{"formula": "AlAuScLi", "sg": "F4̄3m", "xc": "mBJ", "hole mass (harmonic mean over directions) [m_e]": 0.477}
{"formula": "HfSc₂BaO₆", "sg": "R3", "xc": "r2SCAN+D3(BJ)", "remark": "doubtful", "hole mass (harmonic mean over directions) [m_e]": 3.167}
{"formula": "Cs₅F₄I", "sg": "C2/m", "xc": "GGA-PBEsol", "remark": "doubtful", "hole mass (harmonic mean over directions) [m_e]": 1.290}
{"formula": "PbAt2", "sg": "P63mc", "xc": "r2SCAN+SOC", "hole mass (harmonic mean over directions) [m_e]": 0.184}
{"formula": "LuScCF2", "sg": "C2/m", "xc": "r2SCAN+D3(BJ)", "remark": "doubtful", "hole mass (harmonic mean over directions) [m_e]": 0.884}
{"formula": "InYN₂", "sg": "I4₁/amd", "xc": "r²SCAN", "hole mass (harmonic mean over directions) [m_e]": 0.634, "shear modulus (Hill average) [GPa]": 102.2, "Young's modulus (Hill average) [GPa]": 255.7, "elastic constant C11 [GPa]": 273.1, "elastic constant C12 [GPa]": 91.20}
{"formula": "Mg6SeSTe4", "sg": "C2/m", "xc": "GGA-PBEsol", "hole mass (harmonic mean over directions) [m_e]": 0.320, "shear modulus (Hill average) [GPa]": 35.61, "Young's modulus (Hill average) [GPa]": 87.93, "Poisson's ratio (Hill average)": 0.235, "longitudinal speed of sound in a polycrystal [km/s]": 4.754}
{"formula": "Ga₂SrS₂Se₂", "sg": "Cccm", "xc": "r²SCAN", "hole mass (harmonic mean over directions) [m_e]": 0.766}
{"formula": "MnCa₂O₃", "sg": "P3̄m1", "xc": "LDA", "remark": "doubtful", "hole mass (harmonic mean over directions) [m_e]": 3.637}
{"formula": "Al₃Zn₃Sb₂AsSe₃", "sg": "Cm", "xc": "r2SCAN+D3(BJ)-ATM", "hole mass (harmonic mean over directions) [m_e]": 0.267, "energy of mixing from ZnAlAsSe and ZnAlSbSe in the R3m structure [meV/atom]": 1.511}
{"formula": "ScFrSe₂", "sg": "P6₃/mmc", "xc": "AM05+SOC", "hole mass (harmonic mean over directions) [m_e]": 0.410}
{"formula": "FrKBr2", "sg": "R-3m", "xc": "r²SCAN", "hole mass (harmonic mean over directions) [m_e]": 1.421}
{"formula": "ordered Cd₀.₆Mg₀.₄Se₀.₂Te₀.₈", "sg": "R3m", "xc": "GGA-PBEsol", "hole mass (harmonic mean over directions) [m_e]": 0.235, "shear modulus (Hill average) [GPa]": 13.04, "Young's modulus (Hill average) [GPa]": 35.34, "elastic constant C11 [GPa]": 62.08, "elastic constant C12 [GPa]": 31.66}
{"formula": "InCdPSe", "sg": "R3m", "xc": "r²SCAN", "hole mass (harmonic mean over directions) [m_e]": 0.179}
{"formula": "Ag2HfCl6", "sg": "R-3", "xc": "vdW-DF3-opt1", "hole mass (harmonic mean over directions) [m_e]": 1.941}
{"formula": "Li₂Sc₂Sr₃O₅Se₂", "sg": "I4/mmm", "xc": "r²SCAN", "hole mass (harmonic mean over directions) [m_e]": 0.858}